Computed values

Cu₃Zr₄ (I4/mmm) by EAM (force field) -> average volume per atom 18.3 Å³ per atom
Zn6S5Se (Pm), neutral S interstitial, 24-atom cell, from the pure elements by DFT-LDA (remark: doubtful: it includes the strain energy of another functional's geometry) -> defect formation enthalpy ΔHf 1.68 eV
T′-La2CuO4 (I4/mmm), H substituting for O (6-fold site), 1 in 20 by r2SCAN meta-GGA -> near-Fermi-level density of states (DOS, window half-width ≈ 0.4 eV) 0.109 states/eV per atom
ordered In₀.₂₅Al₀.₇₅N (R3m), (112̄0)-oriented surface, 6.4-Å-thick slab by HSEsol+SOC -> ionization potential (IP) 6.06 eV
Al₃NiCo (Imm2) by MACE-MPA-0 (machine-learned potential) -> shear modulus (VRH average) 54.19 GPa, E_Hill 141.9 GPa, ν (Hill average) 0.310, vL (polycrystal) 6.267 km/s, transverse elastic wave velocity in the polycrystal 3.291 km/s, Debye temperature from elastic constants 463.9 K
Au₆Mg (P4/mmm), Ag_Au center (8-fold site), 1 out of 24 by r2SCAN+SOC (remark: doubtful: it includes the strain energy of another functional's geometry) -> energy of substitution 0.03 eV
Tl₃Sr, (111) thin film, around 8 Å in thickness by LDA+SOC (remark: doubtful: the k-mesh, or the interpolation on it, may be too coarse) -> near-Fermi-level density of states (DOS, window half-width ≈ 0.2 eV) 0.558 states/eV per atom
Co5NiS8 (I-4m2), neutral Co vacancy (6-fold site), 28-atom cell, from the pure elements by SevenNet-0 (machine-learned potential) -> defect formation enthalpy ΔHf 2.21 eV
Ni₃Rh (Pm3̄m), (111)-oriented surface, 8.2-Å-thick slab by HSE06 hybrid DFT (remark: doubtful) -> near-Fermi-level density of states (DOS, window half-width ≈ 0.2 eV) 0.272 states/eV per atom
L12 MnPt3 (Pm-3m), Co substituting for Mn, 1 in 8 by DFT (PBEsol) -> lattice parameter along the a axis 3.869 Å, average distance from the impurity site to the 12 nearest atoms 2.720 Å, change in cell volume per atom -0.221 %
NiAu (P4/nmm) by DFT-LDA -> orbital contribution to the magnetic moment of the most magnetic element 0.043 μB
chalcopyrite ZnSnAs2 (I-42d), Se substituting for As, 1 in 16 by DFT-LDA (remark: doubtful: it includes the strain energy of another functional's geometry) -> energy of substitution 0.11 eV
Fe₃Sr₄LiO₁₂ (Im3̄m), neutral V_Fe center, simulation box of 40 atoms by DFT (PBEsol) -> near-Fermi-level density of states (DOS, window half-width ≈ 0.4 eV) 0.567 states/eV per atom, spin polarisation in the vicinity of the Fermi level 14.42 %, total spin moment ms of the cell 14.33 μB, largest local magnetic moment (spin contribution) 2.300 μB
Pd₂LaMgGe₂, (101̄0) thin film, approximately 8 Å thick, indexed in the ordered unit cell, with Ni on the outermost Pd sites by DFT (PBEsol) -> nearest-neighbor distance averaged over all atoms 2.503 Å, height difference Δz between the highest and lowest atoms 6.022 Å, substituent–host NN distance in the slab 2.257 Å
Hf2NbCN2 (I4mm), (100) surface, 9.5 Å film by vdW-DF3-opt1 -> electron work function 3.74 eV
Nb₄N₅ (I4/m), (110)-oriented surface, 9.7-Å-thick slab by DFT-LDA (remark: doubtful: it includes the strain energy of another functional's geometry) -> γ_surf 2.72 J m-2
AlAu₂Ti (Fm3̄m), Cu_Au center, 1 out of 16 by r2SCAN+rVV10+SOC -> near-Fermi-level density of states (DOS, window half-width ≈ 0.4 eV) 0.516 states/eV per atom
Y₄Si₃ (I4̄3d), neutral V_Y center, simulation box of 28 atoms by DFT (PBEsol) -> near-Fermi-level density of states (DOS, window half-width ≈ 0.4 eV) 0.577 states/eV per atom
ZnHg₂Cd₅S₈ (P1), neutral Hg_Cd center (site 3 of 5), 32-atom cell, μi = μi(pure element) by GAM (remark: doubtful: it includes the strain energy of another functional's geometry) -> defect formation enthalpy ΔHf 1.26 eV
NbTaGe (Pnma), (001)-oriented surface, 4.2-Å-thick slab by BEEF-vdW -> calculated E_gap 0.00 eV
TiAl5 (Cmmm), (010) surface, 12.5 Å film by DFT-LDA -> calculated E_gap 0.00 eV
Bi₂Sr₃ (P3̄m1), (112̄0)-oriented surface, 11.2-Å-thick slab by HSE06 hybrid DFT -> calculated E_gap 0.56 eV
FeNaFr₂Cl₆ (Fm3̄m), (110)-oriented surface, 14.6-Å-thick slab by HSE06 hybrid DFT -> largest local magnetic moment (spin contribution) 4.192 μB
Ge₅Si (R32), Sn_Si center, 1 out of 8 by r2SCAN meta-GGA -> lattice parameter along the a axis 6.893 Å, unit-cell edge length c 19.74 Å, average distance from the impurity site to the 4 nearest atoms 2.582 Å, change in cell volume per atom 1.306 %
Sc2HfIr3 (P4/mmm), (110) surface, 4.4 Å film by DFT (PBEsol) (remark: doubtful) -> near-Fermi-level density of states (DOS, window half-width ≈ 0.2 eV) 0.609 states/eV per atom
Zn₂AuY₃ (P3̄m1), (112̄0)-oriented surface, 5.0-Å-thick slab by r2SCAN meta-GGA -> γ_surf 1.14 J m-2
Sc₂Te₃ (R3̄c), (0001)-oriented surface, 9.9-Å-thick slab by PET-OMat-S (machine-learned potential) -> γ_surf -0.01 J m-2
Hf2Zr7 (P-62m) by PET-OMat-S (machine-learned potential) -> elastic modulus C44 19.91 GPa, ν (Hill average) 0.347, vL (polycrystal) 4.079 km/s, transverse elastic wave velocity in the polycrystal 1.974 km/s, Debye temperature from elastic constants 231.8 K
InAgLi₂Cl₆ (R3), Hg_In center, 1 out of 4 by PBE0 -> calculated maximum bandgap in the neighbourhood of the Fermi energy 3.113 eV, calculated occupied-unoccupied gap 0.000 eV, total spin moment ms of the cell 1 μB, largest local magnetic moment (spin contribution) 0.126 μB
PdMnTe₂ (R3m), 2D sheet, 3 layers thick by r2SCAN+rVV10 -> nearest-neighbor distance averaged over all atoms 2.674 Å, height difference Δz between the highest and lowest atoms 17.84 Å, average spacing between neighboring layers 6.957 Å
In4AlAs2Sb3 (Imm2), (100) surface, 8.9 Å film by r2SCAN meta-GGA -> γ_surf 0.48 J m-2
Zn₅Mg₂O₇ (Imm2), Hg_Zn center (site 1 of 3), 1 out of 10 by DFT (PBEsol) -> energy of substitution 2.72 eV